r2SCAN ΔSCF gives an In atom (neighbours O at 2.07, 2.09, 2.09, 2.11 and 2.26 Å; nearest metal Ga at 3.34 Å; 2.65 Å from the defect) at interstitial H (charge +1; as a hydroxyl; nearest metals In at 2.5 Å, In at 2.5 Å, Zn at 2.6 Å, In at 2.7 Å and In at 2.7 Å) in a-InGaZnO₄ at a low density of 4.75 g/cm³ (remark: not checked against measurements; a learned potential made the glass; without the cell's charged background, about 0.2 eV higher per unit of positive charge) an In 3d core-level shift (CLS) from the mean In binding energy in the pristine film of 0.20 eV.